Computed values

Zn₃Be₃Se₄Te₂ (P3m1, no. 156) | r2SCAN | electron band mass: 0.17 m_0
ZnSrSSe (R3m, no. 160) | SCAN+rVV10 | electron band mass: 0.18 m_0
C18H10F3NO6S4 (P-1), at 3 GPa | optPBE-vdW (remark: doubtful) | electron band mass: 6.05 m_0
C₈H₁₀N₂ (P2₁/c, no. 14) | r2SCAN+D3(BJ) (remark: doubtful: the result may have an error that comes from the set-up or the analysis) | electron band mass: 1.60 m_0
C₅FeSe₅ (C2/c, no. 15), -1% biaxial strain parallel to (100) | r2SCAN | electron band mass: 3.00 m_0
lithium indium telluride (I4̄2d, no. 122), lattice fixed to that of LiGaTe₂ | GLLB-SC | electron band mass: 0.43 m_0
CuBSi₄N₄ (P4̄3m, no. 215) | PBEsol (remark: doubtful: the gap is so narrow that the bands may be inverted) | electron band mass: 0.38 m_0
K3SbO4 (P-43n), -3% biaxial strain in the (001) plane | r2SCAN | electron band mass: 0.50 m_0